Simulation summary

Within r2SCAN+rVV10, RbEuZnSe3 (space group Cmcm) is found to have a maximum local spin magnetic moment μ_spin within a sphere of 6.42 Bohr magnetons and an energy of the most stable non-altermagnetic spin configuration with respect to the most stable altermagnetic one of -9.7 meV per magnetic atom.